When a neutral Mo vacancy (site 2 of 2) in TaWMo2N4 [C2] (24-atom cell) is calculated with HSEsol, the electronic DOS in a window of about ±0.4 eV centered on the Fermi energy is 0.232 states/eV per atom.
We ran r2SCAN on neutral antisite chromium on the aluminum sublattice (Cr$_{Al}$) (next to 12 Al) in Al$_7$Cr [Fm-3m] (supercell size: 32 atoms) and found that its electronic DOS in a window of about ±0.4 eV centered on the Fermi energy is 0.408 states/eV per atom, its DOS spin polarization near E$_F$ is 6.58 % and its maximum site-projected spin moment is 3.361 Bohr magnetons.
We ran r2SCAN+rVV10 on Ta$_6$C$_5$ [C2/m] and found that its electronic DOS in a window of about ±0.4 eV centered on the Fermi energy is 0.301 states/eV per atom.
We ran PBEsol on Ni$_4$CaSi$_2$ [I4/mcm] and found that its electronic DOS in a window of about ±0.4 eV centered on the Fermi energy is 0.605 states/eV per atom, its isotropic shear modulus μ (Hill approximation) is 46.30 GPa, its Young's modulus E in the Hill approximation is 126.4 GPa, its elastic stiffness constant C$_{11}$ is 229.5 GPa, its elastic stiffness constant C$_{12}$ is 90.76 GPa and its elastic stiffness constant C$_{13}$ is 121.8 GPa.
When substitutional selenium on the oxygen site (Se$_{O}$) (site 1 of 4) in Nb$_5$Ba$_2$O$_9$ [P4/mmm] (1 of 18 replaced) is calculated with HSE06, the electronic DOS in a window of about ±0.4 eV centered on the Fermi energy is 0.156 states/eV per atom.
When Sb$_6$S$_2$Se$_2$Te$_5$ [P-1] is calculated with PBEsol+D3(BJ) (remark: doubtful), the electronic DOS in a window of about ±0.4 eV centered on the Fermi energy is 0.139 states/eV per atom.
When AlInZr$_2$ [I-4m2] is calculated with MN15-L, the electronic DOS in a window of about ±0.4 eV centered on the Fermi energy is 0.585 states/eV per atom.
We ran r2SCAN on substitutional potassium on the calcium site (K$_{Ca}$) in BiCuCaBaO$_5$ [P4mm] (1 of 4 replaced) and found that its electronic DOS in a window of about ±0.4 eV centered on the Fermi energy is 0.149 states/eV per atom, its DOS spin polarization near E$_F$ is -16.71 % and its maximum site-projected spin moment is 0.152 Bohr magnetons.
We ran LDA on neutral carbon in an interstitial position (C$_{i}$) in Ti$_3$B$_2$ [P4/mbm] (supercell size: 30 atoms) and found that its electronic DOS in a window of about ±0.4 eV centered on the Fermi energy is 0.874 states/eV per atom.
When substitutional gallium on the zinc site (Ga$_{Zn}$) (site 2 of 3) in Al$_3$Zn$_4$La$_2$Si [C222] (1 of 12 replaced) is calculated with PBEsol, the electronic DOS in a window of about ±0.4 eV centered on the Fermi energy is 0.276 states/eV per atom.
When Ga$_4$Zn$_3$PdBa$_2$ [P-4m2] is calculated with r2SCAN, the electronic DOS in a window of about ±0.4 eV centered on the Fermi energy is 0.450 states/eV per atom.
When Sn$_3$Ti$_5$ [P6$_3$/mcm] is calculated with rSCAN, the electronic DOS in a window of about ±0.4 eV centered on the Fermi energy is 0.852 states/eV per atom.
We ran PBEsol on substitutional tantalum on the yttrium site (Ta$_{Y}$) (15-fold site) in Mn5Si3-type Y$_5$Si$_3$ (1 of 20 replaced) and found that its electronic DOS in a window of about ±0.4 eV centered on the Fermi energy is 0.685 states/eV per atom.
We ran r2SCAN+SOC on neutral carbon in an interstitial position (C$_{i}$) in AuPd$_2$Ca$_3$ [Cmmm] (supercell size: 24 atoms) and found that its electronic DOS in a window of about ±0.4 eV centered on the Fermi energy is 0.398 states/eV per atom.
We ran r2SCAN on Sn$_4$Cu$_2$Ag$_7$Ni$_3$ [Pm] and found that its electronic DOS in a window of about ±0.4 eV centered on the Fermi energy is 0.379 states/eV per atom.
We ran mBEEF on In5AlAs3Sb3 [Amm2] and found that its electronic DOS in a window of about ±0.4 eV centered on the Fermi energy is 0.359 states/eV per atom.
We ran HSE06 on Sc substituting for Pt in L12 TiPt3 [Pm-3m] (16.7% Sc) and found that its electronic DOS in a window of about ±0.4 eV centered on the Fermi energy is 0.643 states/eV per atom.
We ran r2SCAN on a neutral vacancy on the germanium sublattice (V$_{Ge}$) (site 1 of 2) in SnNb$_5$Ge$_2$ [Fmmm] (supercell size: 32 atoms) and found that its electronic DOS in a window of about ±0.4 eV centered on the Fermi energy is 0.437 states/eV per atom.
When cubic Ti$_2$C is calculated with LDA, the electronic DOS in a window of about ±0.4 eV centered on the Fermi energy is 0.525 states/eV per atom.
When C15 Cr$_2$Nb is calculated with v2-sregTM, the electronic DOS in a window of about ±0.4 eV centered on the Fermi energy is 1.096 states/eV per atom.
When substitutional cobalt on the iridium site (Co$_{Ir}$) in PdIr$_2$Y$_3$ [Cmmm] (x_Co = 12.5%) is calculated with PBEsol, the electronic DOS in a window of about ±0.4 eV centered on the Fermi energy is 0.488 states/eV per atom, the DOS spin polarization near E$_F$ is -2.12 %, the net spin magnetisation per cell is 0.506 Bohr magnetons and the maximum site-projected spin moment is 0.682 Bohr magnetons.
When substitutional strontium on the tungsten site (Sr$_{W}$) in beta-WP$_2$ (1 of 12 replaced) is calculated with TM, the electronic DOS in a window of about ±0.4 eV centered on the Fermi energy is 0.262 states/eV per atom.
We ran v2-sregTM on CuCo$_8$ [I4/mmm] and found that its electronic DOS in a window of about ±0.4 eV centered on the Fermi energy is 0.907 states/eV per atom, its DOS spin polarization near E$_F$ is -68.22 % and its maximum site-projected spin moment is 1.766 Bohr magnetons.
When SnGa$_5$Ti$_4$ [P4/m] is calculated with r2SCAN+SOC, the electronic DOS in a window of about ±0.4 eV centered on the Fermi energy is 0.482 states/eV per atom.